At the r2SCAN level, Ca$_4$Si$_3$O$_{11}$H$_2$ (space group Ama2) shows a max. k_t² of 1.3 %, a maximum longitudinal piezoelectric coefficient d$_{33}$ of 3.0 pC/N, a largest e$_{33}$ over all crystal orientations of 0.38 C m⁻², a highest e$_{31}$,f of a substrate-clamped film of 0.26 C m⁻², a g$_{33}$,max of 42.3 mV m/N and a maximum piezoelectric energy-harvesting FOM (e$_{31}$,f)²/(ε_0ε_r) of 0.9 GPa.
According to r2SCAN, Nb$_3$NaO$_8$ (space group Cm) has a max. k_t² of 48.5 %, a maximum longitudinal piezoelectric coefficient d$_{33}$ of 36.0 pC/N, a largest e$_{33}$ over all crystal orientations of 6.38 C m⁻², a highest e$_{31}$,f of a substrate-clamped film of 3.22 C m⁻², a g$_{33}$,max of 84.0 mV m/N and a maximum piezoelectric energy-harvesting FOM (e$_{31}$,f)²/(ε_0ε_r) of 25.8 GPa.
According to r²SCAN+rVV10, K6CdTe4 (space group P63mc) has a max. k_t² of 18.7 %, a largest e$_{33}$ over all crystal orientations of 0.46 C m⁻², a highest e$_{31}$,f of a substrate-clamped film of 0.57 C m⁻², a maximum piezoelectric energy-harvesting FOM (e$_{31}$,f)²/(ε_0ε_r) of 3.9 GPa and a max. thickness-shear k² of 23.5 %.
At the r2SCAN level, CuLa$_3$GeS$_7$ (space group P6$_3$) shows a max. k_t² of 3.1 %, a maximum longitudinal piezoelectric coefficient d$_{33}$ of 14.0 pC/N, a largest e$_{33}$ over all crystal orientations of 0.67 C m⁻², a highest e$_{31}$,f of a substrate-clamped film of 0.75 C m⁻², a g$_{33}$,max of 84.9 mV m/N and a maximum piezoelectric energy-harvesting FOM (e$_{31}$,f)²/(ε_0ε_r) of 3.7 GPa.
According to r²SCAN+rVV10, SnInBr$_3$ (space group R3c) has a max. k_t² of 4.9 % and a largest e$_{33}$ over all crystal orientations of 0.46 C m⁻².
At the r2SCAN level, Li$_2$GeO$_3$ (space group Pna2$_1$) shows a max. k_t² of 5.3 %, a maximum longitudinal piezoelectric coefficient d$_{33}$ of 5.9 pC/N, a largest e$_{33}$ over all crystal orientations of 0.62 C m⁻², a highest e$_{31}$,f of a substrate-clamped film of 0.55 C m⁻², a g$_{33}$,max of 105.4 mV m/N and a maximum piezoelectric energy-harvesting FOM (e$_{31}$,f)²/(ε_0ε_r) of 5.2 GPa.
According to r2SCAN, CsLi4BrCl4 (space group Amm2) has a max. k_t² of 9.1 %, a maximum longitudinal piezoelectric coefficient d$_{33}$ of 21.4 pC/N, a largest e$_{33}$ over all crystal orientations of 0.40 C m⁻², a highest e$_{31}$,f of a substrate-clamped film of 0.35 C m⁻², a g$_{33}$,max of 355.3 mV m/N and a maximum piezoelectric energy-harvesting FOM (e$_{31}$,f)²/(ε_0ε_r) of 2.2 GPa.
According to r2SCAN, Na$_5$H$_5$O$_4$ (space group C2) has a max. k_t² of 4.7 %, a maximum longitudinal piezoelectric coefficient d$_{33}$ of 11.9 pC/N, a largest e$_{33}$ over all crystal orientations of 0.46 C m⁻², a highest e$_{31}$,f of a substrate-clamped film of 0.45 C m⁻², a g$_{33}$,max of 159.9 mV m/N and a maximum piezoelectric energy-harvesting FOM (e$_{31}$,f)²/(ε_0ε_r) of 2.8 GPa.
According to r2SCAN, Pr$_4$O$_4$Se$_3$ (space group Amm2) has a max. k_t² of 4.2 %, a largest e$_{33}$ over all crystal orientations of 1.04 C m⁻², a highest e$_{31}$,f of a substrate-clamped film of 2.32 C m⁻², a maximum piezoelectric energy-harvesting FOM (e$_{31}$,f)²/(ε_0ε_r) of 16.3 GPa, a hydrostatic piezoelectric coefficient d$_h$ of 0.6 pC/N and a lowest principal piezoelectric d coefficient (E ∥ polar axis) of -0.8 pC/N.
According to r2SCAN, Sm$_4$O$_4$S$_3$ (space group Amm2) has a max. k_t² of 0.5 %, a maximum longitudinal piezoelectric coefficient d$_{33}$ of 7.3 pC/N, a largest e$_{33}$ over all crystal orientations of 0.32 C m⁻², a highest e$_{31}$,f of a substrate-clamped film of 0.57 C m⁻², a g$_{33}$,max of 50.2 mV m/N and a maximum piezoelectric energy-harvesting FOM (e$_{31}$,f)²/(ε_0ε_r) of 2.1 GPa.
At the r2SCAN level, Sm$_4$O$_4$Se$_3$ (space group Amm2) shows a max. k_t² of 4.1 %, a largest e$_{33}$ over all crystal orientations of 1.11 C m⁻², a highest e$_{31}$,f of a substrate-clamped film of 2.78 C m⁻², a maximum piezoelectric energy-harvesting FOM (e$_{31}$,f)²/(ε_0ε_r) of 20.5 GPa, a hydrostatic piezoelectric coefficient d$_h$ of 0.5 pC/N and a lowest principal piezoelectric d coefficient (E ∥ polar axis) of -0.7 pC/N.
At the r2SCAN level, NbNa$_3$O$_4$ (space group Pmn2$_1$) shows a max. k_t² of 25.8 %, a maximum longitudinal piezoelectric coefficient d$_{33}$ of 50.0 pC/N, a largest e$_{33}$ over all crystal orientations of 0.83 C m⁻², a highest e$_{31}$,f of a substrate-clamped film of 1.04 C m⁻², a g$_{33}$,max of 505.9 mV m/N and a maximum piezoelectric energy-harvesting FOM (e$_{31}$,f)²/(ε_0ε_r) of 17.0 GPa.
At the r2SCAN level, ordered Sr$_{1.5}$Ca$_{0.5}$SiS$_4$ (space group P1) shows a max. k_t² of 13.8 %, a maximum longitudinal piezoelectric coefficient d$_{33}$ of 25.2 pC/N, a largest e$_{33}$ over all crystal orientations of 1.17 C m⁻², a highest e$_{31}$,f of a substrate-clamped film of 0.53 C m⁻², a g$_{33}$,max of 140.0 mV m/N and a maximum piezoelectric energy-harvesting FOM (e$_{31}$,f)²/(ε_0ε_r) of 1.7 GPa.
According to r2SCAN, langasite-type ZrGa$_5$La$_3$O$_{14}$ has a max. k_t² of 0.1 %, a maximum longitudinal piezoelectric coefficient d$_{33}$ of 2.4 pC/N, a largest e$_{33}$ over all crystal orientations of 0.22 C m⁻², a highest e$_{31}$,f of a substrate-clamped film of 0.44 C m⁻², a g$_{33}$,max of 13.7 mV m/N and a maximum piezoelectric energy-harvesting FOM (e$_{31}$,f)²/(ε_0ε_r) of 1.1 GPa.
According to r2SCAN, CsLi2Cl3 (space group Imm2) has a max. k_t² of 18.6 %, a maximum longitudinal piezoelectric coefficient d$_{33}$ of 45.2 pC/N, a largest e$_{33}$ over all crystal orientations of 0.58 C m⁻², a highest e$_{31}$,f of a substrate-clamped film of 0.48 C m⁻², a g$_{33}$,max of 517.8 mV m/N and a maximum piezoelectric energy-harvesting FOM (e$_{31}$,f)²/(ε_0ε_r) of 3.1 GPa.
According to r2SCAN, Pr$_4$O$_5$Se (space group Pm) has a max. k_t² of 15.6 %, a largest e$_{33}$ over all crystal orientations of 3.30 C m⁻², a hydrostatic piezoelectric coefficient d$_h$ of 19.7 pC/N and a max. thickness-shear k² of 18.1 %.